Simulation summary

With DFT-r2SCAN, we obtain for Ag_i in ordered Hf0.5Zr0.5O2 (P21, monoclinic) (ordered alloy) an Ag–O nearest-neighbour bond length for charge +3 of 1.94 Å.